Calculated properties

According to ωB97X-D3(BJ), the transition state for the gas-phase ligand-exchange reaction RhCl(CO)2 + Si2H6 → RhH(CO)2 + SiH3SiH2Cl (spin multiplicity 1, reaction step 2/2) has a magnitude of the imaginary frequency of 80 cm-1, a Rh-Si distance (additional bond between the two reactants) of 2.53 Å, a Rh-Si Mayer bond order (additional bond between the two reactants) of 0.45 and a total Hirshfeld charge on the first reactant's atoms of 0.08 e. According to ωB97X-D3(BJ), the transition state of the gas-phase silylation RhCp(CO)2 + SiH4 → Rh(SiH3)(CO)2 + CpH (spin multiplicity 1, reaction step 2/2) has a magnitude of the imaginary frequency of 792 cm-1, a Rh-H distance (additional bond between the two reactants) of 1.55 Å, a Rh-H Mayer bond order (additional bond between the two reactants) of 0.71, a C-Si distance (additional bond between the two reactants) of 2.83 Å, a C-Si Mayer bond order (additional bond between the two reactants) of 0.13 and a total Hirshfeld charge on the first reactant's atoms of 0.13 e. According to ωB97X-D3(BJ), the transition state of the gas-phase protolysis Ru(dmpd)2 + HCOOH → Ru(HCOO)(dmpd) + Hdmpd (singlet path; Hdmpd: 2,4-dimethyl-1,3-pentadiene, dmpd: 2,4-dimethylpentadienyl) has a magnitude of the imaginary frequency of 1279 cm-1, a Ru-H distance (additional bond between the two reactants) of 2.14 Å, a Ru-H Mayer bond order (additional bond between the two reactants) of 0.14 and a total Hirshfeld charge on the first reactant's atoms of 0.09 e. According to ωB97X-D3(BJ), the transition state of the gas-phase protolysis RhCp(CO)2 + N2H4 → Rh(NH2NH)(CO)2 + CpH (via the spin-singlet route) has a magnitude of the imaginary frequency of 219 cm-1 and a total Hirshfeld charge on the first reactant's atoms of 0.12 e. According to ωB97X-D3(BJ), the transition state for the gas-phase ligand-exchange reaction Nb(CH3O)5 + SiH2Cl2 → Nb(CH3O)4Cl + SiH2ClOCH3 (spin multiplicity 1, reaction step 2/2) has a magnitude of the imaginary frequency of 98 cm-1 and a total Hirshfeld charge on the first reactant's atoms of 0.20 e. At the ωB97X-D3(BJ) level, the transition state for conversion of SiH2Cl2 and HI into SiH2ClI and HCl by homogeneous vapor-phase protonolysis (via the spin-singlet route) shows a magnitude of the imaginary frequency of 238 cm-1 and a total Hirshfeld charge on the first reactant's atoms of 0.10 e. According to ωB97X-D3(BJ), the transition structure for gas-phase silyl-group transfer between MoO2F2 and SiH4 to form MoO2(SiH3)F and HF (via the spin-singlet route) has a magnitude of the imaginary frequency of 1013 cm-1, a Mo-H distance (additional bond between the two reactants) of 1.96 Å, a Mo-H Mayer bond order (additional bond between the two reactants) of 0.20 and a total Hirshfeld charge on the first reactant's atoms of -0.13 e. According to ωB97X-D3(BJ), the transition state of the gas-phase reaction MoO2Br2 + SiF(OH)(OSiH3)2 → MoO(OSiF(OSiH3)2)(OH)Br2 (singlet path; second reactant: a molecular model of a silanol beside a fluoride; surface modeled: silica) has a magnitude of the imaginary frequency of 1394 cm-1 and a total Hirshfeld charge on the first reactant's atoms of 0.13 e. According to ωB97X-D3(BJ), the transition state for conversion of GeCl4 and HCOOH into GeCl3OCHO and HCl by homogeneous vapor-phase protonolysis (via the spin-singlet route) has a magnitude of the imaginary frequency of 531 cm-1 and a total Hirshfeld charge on the first reactant's atoms of -0.11 e. According to ωB97X-D3(BJ), the gas-phase Rh(CH2CHCH2)(CO)2 + Si2H6 → Rh(CH2CHCH2)(SiH3)2(CO)2 oxidative addition transition state (via the spin-singlet route) has a magnitude of the imaginary frequency of 163 cm-1 and a total Hirshfeld charge on the first reactant's atoms of 0.12 e. At the ωB97X-D3(BJ) level, the transition state of the gas-phase reaction CoCp(CO) + C6H5OH → CoH(OC6H5)Cp(CO) (singlet path; second reactant: a molecular model of a phenolic hydroxyl; surface modeled: an oxidised carbon mask, or a resist) shows a magnitude of the imaginary frequency of 1205 cm-1 and a total Hirshfeld charge on the first reactant's atoms of 0.15 e. At the ωB97X-D3(BJ) level, the transition state of the gas-phase abstraction Ir(MeCp)(cod) + H → Ir(cyclo[C(CH2)CHCHCHCH])(cod) + H2 (doublet path; cod: 1,5-cyclooctadiene) shows a magnitude of the imaginary frequency of 1488 cm-1, a total Hirshfeld charge on the first reactant's atoms of 0.02 e and a net spin population on the first reactant's atoms of 0.56.